Computed values

formula, symmetry, functional, remark, formation energy referenced to the R3̄c phases of Fe₂Se₃ and Fe₂S₃ [meV atom⁻¹]
Fe₄SeS₅, C2, HSE03, doubtful: it includes the strain energy of another functional's geometry, 9.714